Within r2SCAN+rVV10, a single Pd adatom on W(100) (remark: the slab's magnetism may be an artefact) is found to have a shortest adatom–W bond length at the saddle point of the hop with the lowest activation energy of 2.53 angstrom, a vertical distance above the clean surface's outermost atom at the saddle of the minimum-barrier hop of 1.93 angstrom, a q_Bader at the saddle point of the easiest hop of -0.55 e and an absolute Hirshfeld spin moment of the adatom at the saddle point of the easiest hop of 0.00 μ_B.